{"compound": "gas-phase reaction Al(CH3CH(CH2)CH3)2Br → AlH(CH3CH(CH2)CH3)Br + CH3C(CH2)CH3", "method": "ωB97M-V//PBE0-D3(BJ)", "remark": "this method missed its lab check", "enthalpy of reaction at 298 K [kJ mol⁻¹]": 111.7}
{"compound": "gas-phase reaction CH3CCN(CH3)CH3 → CH3N(CH3)CCCH2 + H", "method": "optB88-vdW//PBE0-D3(BJ)", "remark": "not checked against measurements", "enthalpy of reaction at 298 K [kJ mol⁻¹]": 342.2}
{"compound": "the gas-phase insertion WBr5 + SiH2 → W(SiH2Br)Br4", "method": "ωB97M-V//ωB97X-D3(BJ)", "remark": "this method missed its lab check on transition metals' reaction enthalpies; strong spin-orbit coupling is left out; the bond is only partly broken in the product", "ΔH_rxn at 298 K [kJ mol⁻¹]": -262.2, "Gibbs free energy change for the reaction at 100 °C and 1 bar [kJ mol⁻¹]": -199.4, "Gibbs free energy change for the reaction at 200 °C and 1 bar [kJ mol⁻¹]": -182.3, "Gibbs free energy change for the reaction at 300 °C and 1 bar [kJ mol⁻¹]": -165.2, "Gibbs free energy change for the reaction at 400 °C and 1 bar [kJ mol⁻¹]": -148.2}
{"compound": "gas-phase reaction Ge(OMe)2 → GeH(OMe) + HCHO", "method": "CCSD(T)//PBE0-D3(BJ)", "remark": "not checked against measurements", "enthalpy of reaction at 298 K [kJ mol⁻¹]": 189.0}
{"compound": "gas-phase reaction PH3 + H2O → PH2(OH) + H2", "method": "CCSD(T)//PBE0-D3(BJ)", "remark": "not checked against measurements", "enthalpy of reaction at 298 K [kJ mol⁻¹]": 33.3}
{"compound": "gas-phase reaction SbH2(NMe2) → SbH3 + MeN=CH2", "method": "r2SCAN-D4//PBE0-D3(BJ)", "remark": "not checked against measurements", "enthalpy of reaction at 298 K [kJ mol⁻¹]": 73.3}
{"compound": "homogeneous gas-phase silylation step Rh(CH₂CHCH₂)₃ + SiHCl₃ → Rh(CH₂CHCH₂)₂(SiCl₃) + CH₃CHCH₂", "method": "ωB97M-V//ωB97X-D3(BJ)", "remark": "not checked against measurements", "ΔH_rxn at 298 K [kJ mol⁻¹]": -88.5, "Gibbs free energy change for the reaction at 100 °C and 1 bar [kJ mol⁻¹]": -92.4, "Gibbs free energy change for the reaction at 200 °C and 1 bar [kJ mol⁻¹]": -92.9, "Gibbs free energy change for the reaction at 300 °C and 1 bar [kJ mol⁻¹]": -93.2, "Gibbs free energy change for the reaction at 400 °C and 1 bar [kJ mol⁻¹]": -93.4}
{"compound": "gas-phase reaction As(OiPr)3 + H2O → As(OH)(OiPr)2 + iPrOH", "method": "r2SCAN-D4//PBE0-D3(BJ)", "remark": "not checked against measurements", "enthalpy of reaction at 298 K [kJ mol⁻¹]": 3.2}